Calculated properties

formula	symmetry	system	method	remark	result
HgPd<sub>5</sub>As	#123	neutral antisite mercury on the palladium sublattice (11-fold site), 28-atom host supercell	r²SCAN	-	density of states N(E) averaged over approximately E<sub>F</sub> ± 0.4 eV 0.289 states/eV per atom
Mo<sub>2</sub>WSe<sub>4</sub>Te<sub>2</sub>	-	sulfur-on-selenium substitution (site 2 of 4) in a sheet, 1 of 12 replaced	HSE12	doubtful	E<sub>vac</sub> − E<sub>CBM</sub> 3.81 eV
Ga<sub>3</sub>CrTi<sub>4</sub>(100) surface	#139	6.4 Å thin film	HSE	-	density of states N(E) averaged over approximately E<sub>F</sub> ± 0.2 eV 0.634 states/eV per atom
RuNiLa<sub>2</sub>O<sub>6</sub>	#14	-	HSE	-	net magnetic moment μ 0.40 Bohr magnetons per atom
Pt<sub>3</sub>Mn<sub>2</sub>Ti	#65	-	r²SCAN	not the ground state; doubtful	speed of sound (longitudinal, polycrystalline) 4.555 km/s; transverse acoustic velocity v<sub>T</sub> in polycrystalline form 2.382 km/s; Debye temperature from elastic constants 321.3 K
UO2F2	R-3m	sheet, 2 layers	HISS	-	calculated E<sub>gap</sub> 6.47 eV
InSb (indium(III) antimonide)	-	cobalt-on-indium substitution, 1 of 16 replaced	mBEEF	doubtful: the moment doesn't fit the electron count, so bands are partly filled on this k-mesh	calculated occupied-unoccupied gap 0.000 eV
PtWNb<sub>6</sub>	#139	neutral missing niobium atom (14-fold site), 32-atom host supercell	r²SCAN	-	average displacement of first-nearest-neighbor atoms away from the defect site -0.037 Å; largest host-atom relaxation distance 0.104 Å
Cd<sub>2</sub>Mg<sub>2</sub>S<sub>3</sub>Se	#8	-	PET-OMat-S (machine-learned potential)	-	lowest zone-centre optic mode frequency (negative when imaginary) 41.21 cm-1
In4Bi3	R-3	neutral In vacancy (site 2 of 3), 28-atom cell	HSE	-	density of states N(E) averaged over approximately E<sub>F</sub> ± 0.4 eV 0.349 states/eV per atom
PdCo	-	(10-10)-oriented film, ≈9-Å-thick layer, film plane {211} in the underlying cubic frame, outermost Pd exchanged for Cu	r²SCAN	-	density of states N(E) averaged over approximately E<sub>F</sub> ± 0.2 eV 0.945 states/eV per atom; electron spin polarization in an energy window around E<sub>F</sub> -60.40 %; largest atomic spin magnetic moment 2.087 μB
GaPd<sub>9</sub>Zr<sub>2</sub>	#123	tantalum-on-zirconium substitution, 1 of 4 replaced	r²SCAN	-	energy of substitution 1.37 eV
Nb<sub>9</sub>SeS<sub>8</sub>	#9	intermediate defect pair	SCAN+rVV10	doubtful: it includes the strain energy of another functional's geometry	pairwise interaction energy ΔE<sub>int</sub> (positive = repulsive) 0.029 eV
PdIr<sub>8</sub>	#139	-	PET-MAD-S 1.6 (machine-learned potential)	-	Hill-averaged shear modulus G<sub>H</sub> 165.0 GPa; polycrystalline Young's modulus (Hill) 410.8 GPa; single-crystal elastic constant C11 497.2 GPa; single-crystal elastic constant C12 129.2 GPa; single-crystal elastic constant C13 177.5 GPa; single-crystal elastic constant C33 452.8 GPa
Hf<sub>2</sub>YCa<sub>3</sub>As<sub>6</sub>	#12	-	MACE-MPA-0 (machine-learned potential)	-	Hill-averaged shear modulus G<sub>H</sub> 38.80 GPa; polycrystalline Young's modulus (Hill) 97.54 GPa; Voigt-Reuss-Hill Poisson ratio ν<sub>VRH</sub> 0.257; speed of sound (longitudinal, polycrystalline) 4.485 km/s; transverse acoustic velocity v<sub>T</sub> in polycrystalline form 2.566 km/s; Debye temperature from elastic constants 294.9 K
Mn2PdNiSb2	R3m	under +2% of biaxial strain in the (0001) plane ({111} on the underlying cubic axes)	LDA	-	density of states N(E) averaged over approximately E<sub>F</sub> ± 0.4 eV 0.331 states/eV per atom; electron spin polarization in an energy window around E<sub>F</sub> 50.85 %; largest atomic spin magnetic moment 3.643 μB
Nb<sub>2</sub>LaO<sub>6</sub>(110) surface	#12	3.7 Å thin film	PBEsol+DMFT	-	long-time d-shell moment in the paramagnet (maximum over sites) 0.317 μB; maximum instantaneous local moment of a d shell 1.425 μB
Mn<sub>3</sub>Cs<sub>2</sub>Te<sub>4</sub>	#72	neutral missing manganese atom (site 2 of 2), 36-atom host supercell	r²SCAN	not the ground state	average displacement of first-nearest-neighbor atoms away from the defect site 0.123 Å; largest host-atom relaxation distance 0.215 Å
GaBiO<sub>3</sub>	#8	neutral missing bismuth atom, pure-element reservoirs, 30-atom supercell	r2SCAN+D3(BJ)-ATM	-	formation enthalpy 6.38 eV
PtGeSb	#14	-	GGA-PBEsol	-	V/N 20.2 Å^3/atom
CuMgAs	#156	-	GGA-PBEsol	doubtful: the average over energy may be far from the value at the Fermi level itself, and can even change the other way	density of states N(E) averaged over approximately E<sub>F</sub> ± 0.4 eV 0.153 states/eV per atom
Ga3NP2	I-4m2	neutral N-on-P antisite, 30-atom cell	HSE	-	calculated max. energy gap near E<sub>F</sub> 1.103 eV; calculated occupied-unoccupied gap 1.103 eV
NbSi<sub>2</sub>C<sub>3</sub>	#8	nitrogen-on-carbon substitution (next to 2 Nb and 2 Si), 1 of 15 replaced	GGA-PBEsol	-	density of states N(E) averaged over approximately E<sub>F</sub> ± 0.4 eV 0.346 states/eV per atom
AlCaF<sub>6</sub>(001) surface	#225	8.1 Å thin film	r²SCAN	-	mean nearest-neighbour distance 1.846 Å; geometric slab thickness excluding atomic radii 7.772 Å; shortest nearest-neighbor distance 1.778 Å